cubic CdAu$_{3}$ [No. 221] by DFT-r2SCAN → wavelength of the dip in reflectivity 480 nm, reflectance at the local minimum of the reflection spectrum 51 %
TaAlGe [Fdd2] by DFT-r2SCAN → wavelength of the dip in reflectivity 390 nm, reflectance at the local minimum of the reflection spectrum 42 %